First-principles data

N2(ads) on CH2CHCHCH2-precovered Ru(0001) with a CH2CHCHCH2 areal density of 2.0 × 10^14 cm⁻², 1.02 nm² cell | rev-vdW-DF2 | net charge of the adsorbed species by Bader analysis: -0.34 e | work function shift upon adsorption: 0.26 eV | ω_max of the adsorbate (harmonic): 2055 1/cm